The reaction Si-H + HF → Si-F + H2 of one molecule with one Si-H bond in hydrogenated amorphous silicon carbonitride (a-SiCN:H, 39 at.% H, Si$_{36}$N$_{22}$C$_{28}$H$_{54}$ cell) (for a single site chosen for its low-energy transition state, bond length 1.49 Å, the Si under attack bound to 1 H, 2 N and 1 C and the departing H to 1 Si) was studied in r²SCAN+rVV10 (remark: the glass is a bond-switching model), where its calculated gamma-point energy gap of the simulation cell before exposure to the molecule equals 3.94 eV, its calculated supercell band gap at Γ with the unreacted molecule nearby equals 4.02 eV and its calculated zone-center band gap of the reacted supercell equals 4.04 eV.